Computed values

Calculations on Hg₉Ru₉Sc₁₇ [Cm] with MS2 yield a ΔEf of -0.56 eV/atom.
With r²SCAN, we obtain for HoRa₂SbO₆ [Fm3̄m] a ΔEf of -2.90 eV/atom.
Calculations on ZnNi₈ [P3̄1m] with r2SCAN+rVV10 yield a ΔEf of -0.04 eV/atom.
Calculations on TiNb2C2 [C2/c] with r2SCAN+rVV10 yield a ΔEf of -0.72 eV/atom.
Calculations on Fe₇Ca₂O₁₁ [C2/m] with r²SCAN yield a ΔEf of -1.92 eV/atom.
With r²SCAN, we obtain for ScAuBa₂O₄ [P4/mmm] a ΔEf of -2.76 eV/atom.
Calculations on PrInO3 [Pnma] with r²SCAN yield a ΔEf of -2.75 eV/atom.
Calculations on Cu16AlB15Se32 [I-4] with r2SCANh yield a ΔEf of -0.26 eV/atom.